DFT results

Compound & Symmetry & System & Functional & Computed Kane energy of the transition across the least direct gap [eV] \\
\hline
KGa$_{3}$ & I-4m2, No. 119 & - & r²SCAN+rVV10 & 0.23 \\
ordered Cd$_{0.5}$Zn$_{0.5}$Te & I-42d, No. 122 & - & r²SCAN+rVV10 & 13.52 \\
CuMgGaSe$_{3}$ & Cm, No. 8 & - & r²SCAN+rVV10 & 1.08 \\
NaInS2 & R-3m & - & DFT (r2SCAN) & 0.00 \\
KInSe$_{2}$ & I-42d, No. 122 & - & DFT (r2SCAN) & 1.95 \\
orthorhombic perovskite SZO & Pnma, No. 62 & - & DFT (r2SCAN) & 0.00 \\
ScTa(PO$_{4}$)$_{2}$(SO$_{4}$) & Cc, No. 9 & - & DFT (r2SCAN) & 0.05 \\
Hg$_{2}$Nb$_{2}$O$_{7}$ pyrochlore & - & gap: HSE06, wavelength: 589, thickness: 500 & DFT (r2SCAN) & 1.84 \\